Calculated properties

According to transition-state theory on r2SCAN+rVV10, the reaction N-H* + SiMe3(NMe2) → N-SiMe3* + HNMe2 (SiMe3(NMe2) = (dimethylamino)trimethylsilane) on TiN(111) surface with 1 ML of NH at the lattice positions of the next N layer (at a gas pressure of 10 Pa, in a 0.93 nm² simulation cell) (remark: this method missed its lab check on sticking probabilities) has a Arrhenius activation energy of the reaction from the adsorbed state (250 °C) of 2.60 eV, a log10 of the prefactor of the reaction from the adsorbed state in s⁻¹ (250 °C) of 9.2, a log10 of the rate constant of the reaction from the adsorbed state in s⁻¹ (250 °C) of -15.9, a log10 of the reverse rate constant in s⁻¹ (250 °C) of -16.1 and a log10 of the reaction probability per collision (250 °C) of -28.1. According to r2SCAN+rVV10, single Mn atom on freestanding 1T-TiS₂ monolayer with two S vacancies at nearest sites on opposite faces (at the site where it adsorbs) (remark: this method missed its lab check) has a distance from the sheet's mid-plane of 1.96 Å. At the r2SCAN molecular dynamics level, a PKA on the O sublattice of magnesia (MgO) (space group Fm3̄m) (single 106 eV recoil event, 6 Mg nearest neighbours, 184-atom supercell at 0 K, initial velocity ~3° from [100] and 3° from the vector to one of those neighbours, aimed to miss the Mg atom 2.1 Å ahead by 0.1 Å) shows a distance of the struck atom from its site (at 27.57 fs) of 0.80 Å, a distance of the struck atom from its site (at 42.14 fs) of 0.86 Å, a distance of the struck atom from its site (at 62.02 fs) of 0.37 Å, a distance of the struck atom from its site (at 93.27 fs) of 0.61 Å, a distance of the struck atom from its site (at 138.42 fs) of 0.15 Å and a distance of the struck atom from its site (at 209.94 fs) of 0.15 Å. According to rev-vdW-DF2, WOCl4 adsorbed on bare Ir(111) (coverage 0.98 per nm², reacted: split into WOCl3 (on Ir) and Cl (on Ir), 1 W-Cl bond opened) (remark: the same calculation in r2SCAN+rVV10 missed its lab check; other products may be lower) has a reactive adsorption energy from the gas (negative if exothermic) of -2.71 eV. At the r2SCAN+rVV10 level, the etch step (*O)3HfF + H2O(g) → (*O)2HfF(OH)···*OH (H2O adding across the Hf-O back bond; Hf in place of the reacting Si atom) on α-cristobalite SiO₂(101) at a single-silanol coverage of 4.9 groups/nm² (1.63 nm² surface cell) (remark: this method missed its lab check on barriers) shows an activation barrier (from the adsorbed state) of 0.84 eV, a transition-state energy (relative to the separated reactants) of -0.32 eV and a reverse barrier of 0.12 eV. At the LAK + Boltzmann transport with a constant mean free path level, BaSb₃ (space group C2/m) (r²SCAN geometry, cell setting with c < b < a) (remark: the same calculation in r2SCAN missed its lab check; without dispersion, so weakly bound layers or chains may lie too far apart; its Fermi surface is small, so slight doping could change this greatly; the mean Hall coefficient's sign depends on the scattering that is assumed; so anisotropic that a polycrystal's value can lie far from the mean) shows an ordinary weak-field Hall coefficient at 295 K (negative if electron-like) (averaged over directions) of -23.4 ×10⁻¹⁰ m³/C. At the rev-vdW-DF2 level, the elementary step Mo(PF₂)₂(PF₃)₃* + * → Mo(PF₂)₂(PF₃)₂* + PF₃* on Mo(110) (remark: this method missed its lab check; a bond is so stretched that an adsorbate may be little more than its pieces; the barrier may be too low, as DFT didn't follow the whole path) shows an activation barrier from the adsorbed reactant of 0.26 eV. At the B2GP-PLYP-D3(BJ)//ωB97X-D3(BJ) level, the gas-phase electron-impact dissociative ionization e + TaO(OH)₂ → TaO(OH)⁺ + OH + 2e (remark: not checked against measurements) shows a thermochemical threshold energy at 0 K of 13.04 eV. At the r2SCAN ΔSCF level, an N atom (bonded to 5 Ta at 2.15 to 2.36 Å; in the electrode's outer plane) in a stack of TaN(001)/amorphous HfO₂/TaN(001) with an excess of 4.8 O atoms nm⁻² (remark: atoms' shifts narrowly missed their lab check; one small model of the interface; the stack has a lower, rebuilt form) shows a core-level N 1s binding energy (from the Fermi level, calibrated to one measured line) of 397.29 eV and a core-level N 1s binding-energy shift (relative to the mean line inside the electrode) of -0.73 eV. At the ωB97M-V//ωB97X-D3(BJ) level, gaseous Zr(iPr)(OMe)3 (name: isopropyltrimethoxozirconium) (remark: not checked against measurements) shows a vertical ionization energy of 7.93 eV and an adiabatic ionization energy of 7.11 eV. According to r2SCAN meta-GGA, a Zn atom (bonded to 4 O; 3.42 Å from the defect) at an O vacancy holding one H (charge +1; as H on metal; the missing O was bonded to 1 Ga and 3 Zn; nearest metals Ga at 1.8 Å, Zn at 1.9 Å, Zn at 2.4 Å, Zn at 3.0 Å and Zn at 3.2 Å) in amorphous Ga-Zn oxide (Ga:Zn = 1:2) (remark: not checked against measurements; a learned potential made the glass; without the cell's charged background, about 0.2 eV higher per unit of positive charge; with the core hole its sign may differ) has an initial-state Zn 1s binding-energy shift (relative to its element's mean in the defect-free film) of 0.11 eV and an initial-state Zn 1s binding-energy shift (relative to the same atom without the defect) of 0.24 eV. At the r2SCAN meta-GGA level, an interstitial Ge atom in silicon (Si) (most stable configuration on the diffusion path) (remark: a rival form or path lies close; this method missed its lab check) shows a relaxation volume (charge 0) of 15.1 Å³. At the r2SCAN+rVV10 level, magnesium-doped o-HfO₂ (Pbcn), dopant content 6.25% of cation sites, compensating oxygen-vacancy content 3.12% of oxygen sites (unstressed, disorder represented by a single Hf₃₀Mg₂O₆₂ quasirandom cell) (remark: not checked against measurements) shows an energy relative to the polar Pca21 phase of 94.4 meV per formula unit. At the r2SCAN meta-GGA level, interstitial H (charge 0; with a neutral H atom or a hole on O) in amorphous Ga-Zn oxide (Ga:Zn = 1:5) (remark: not checked against measurements; a learned potential made the glass; such forms are almost never the stable ones; some sites aren't minima in HSE06; some sites ionize in HSE06) shows a standard deviation of the whole ESR pattern from In, Ga and H hyperfine splittings (mean over 9 sites) of 9.0 mT, a standard deviation of the whole ESR pattern from In, Ga and H hyperfine splittings (lowest of 9 sites) of 5.1 mT, a standard deviation of the whole ESR pattern from In, Ga and H hyperfine splittings (highest of 9 sites) of 12.0 mT and a scatter (1σ) of the standard deviation of the whole ESR pattern from In, Ga and H hyperfine splittings (over 9 sites) of 2.5 mT. According to HSE06-D3(BJ)//r2SCAN+rVV10, the reaction butanal → C4H7O* + H* (by C-H scission) on Mo native oxide, modeled as a-MoO₃ with 4.1 OH/nm² (1.46 nm² supercell) (remark: not checked against measurements; one patch of a glass that a learned potential made) has a reaction energy (from the separated reactants to the adsorbed products) of -1.10 eV. At the HSE06-D3//r2SCAN+rVV10 level, COS adsorbate on a fluorinated α-Al₂O₃(0001) slab, 15.3 bridging F atoms/nm² (coverage 0.73 × 10¹⁴ cm⁻², molecular state) (remark: not checked against measurements) shows an adsorption energy (negative if bound) of -0.25 eV. According to transition-state theory on r2SCAN-D4//PBE0-D3(BJ), the gas-phase reaction ZrCp2Me2 + NH3 → ZrCp2Me(NH2) + CH4 (remark: not checked against measurements; the barrier from the reactants' complex may be much higher) has a log10 of the rate per molecule in s⁻¹ under 100 Pa of the co-reactant (200 °C) of -5.0, a log10 of the rate per molecule in s⁻¹ under 100 Pa of the co-reactant (300 °C) of -3.8 and a log10 of the rate per molecule in s⁻¹ under 100 Pa of the co-reactant (400 °C) of -3.0. According to r2SCAN meta-GGA, an O atom (bonded to 1 In, 1 Ga and 2 Zn; 2.94 Å from the defect) at an O vacancy holding two H (charge 0; as two H on metals; the missing O was bonded to 1 Ga and 2 Zn; nearest metals Zn at 1.8 Å, Zn at 1.9 Å, Ga at 2.4 Å, Zn at 3.3 Å and Ga at 3.3 Å) in amorphous 1:1:4 indium-gallium-zinc oxide (remark: such values missed their lab check; a learned potential made the glass) has a quadrupole coupling C_Q of ¹⁷O of -3.61 MHz and a field-gradient asymmetry η of 0.88. At the r2SCAN ΔSCF on r2SCAN+rVV10 geometries level, a surface Ru atom (bonded to 9 Ru, and to Al of the adsorbate; level with the adsorbate-free surface's top heavy atom; one of 2 alike) beside reacted AlCl3 (split into AlCl2 (on Ru) and Cl (on Ru)) on bare Ru(0001) (coverage 0.99 per nm²) (remark: its lab check passed, but had no case like this; other products may be lower) shows a core-level Ru 3d5/2 binding energy (from the Fermi level, calibrated to one measured line) of 279.46 eV, a core-level Ru 3d5/2 binding-energy shift (relative to the substrate's own line) of -0.53 eV, an initial-state part of the Ru 3d5/2 shift (relative to the substrate's own line) of -0.49 eV and a final-state (screening) part of the Ru 3d5/2 shift (relative to the substrate's own line) of -0.04 eV. At the PBE0-D3(BJ)//ωB97X-D3(BJ) level, dissociative electron ionisation of an isolated ReO₂F molecule giving neutral ReOF, O⁺ and 2 outgoing electrons (remark: not checked against measurements) shows a thermochemical threshold energy at 0 K of 20.59 eV. According to LAK on r2SCAN geometries, an O atom (bonded to 2 In and 1 Ga; 3.47 Å from the defect) at an O vacancy (charge +2; the missing O was bonded to 3 In and 1 Ga; nearest metals Ga at 2.1 Å, In at 2.3 Å, In at 2.4 Å, In at 2.8 Å and Zn at 2.9 Å) in amorphous 3:2:1 indium-gallium-zinc oxide (remark: such values missed their lab check; a learned potential made the glass; includes a lasting rearrangement of the glass) has a quadrupole coupling C_Q of ¹⁷O of 5.21 MHz. According to ωB97M-V//ωB97X-D3(BJ), the gas-phase ion-pair formation e⁻ + RuMeCl3 → RuCl3⁻ + CH3⁺ + e⁻ (remark: not checked against measurements; a ground state's spin is unsure) has a thermochemical threshold energy at 0 K of 7.92 eV. At the r2SCAN meta-GGA level, an O atom (bonded to 3 In and 1 Ga; 2.86 Å from the defect) at an O vacancy holding one H (charge +1; as H on metal; the missing O was bonded to 3 In; nearest metals In at 2.1 Å, In at 2.1 Å, In at 2.1 Å, Ga at 3.5 Å and In at 3.8 Å) in amorphous In-Ga-Zn oxide (In:Ga:Zn = 3:1:1) (remark: not checked against measurements; a learned potential made the glass; without the cell's charged background, about 0.2 eV higher per unit of positive charge; with the core hole its sign may differ) shows an initial-state O 1s binding-energy shift (relative to its element's mean in the defect-free film) of 0.55 eV and an initial-state O 1s binding-energy shift (relative to the same atom without the defect) of 0.14 eV. At the LAK on r2SCAN geometries level, an In atom (bonded to 5 O; to 6 O without the defect; 2.55 Å from the defect) at an O vacancy (charge 0; the missing O was bonded to 4 In; nearest metals In at 1.7 Å, In at 2.1 Å, In at 2.5 Å, In at 2.6 Å and Ga at 3.8 Å) in amorphous In-Ga oxide (In:Ga = 1:1) (remark: such values missed their lab check, which had only other elements; a learned potential made the glass; includes a lasting rearrangement of the glass) shows a quadrupole coupling C_Q of ¹¹⁵In of 293 MHz.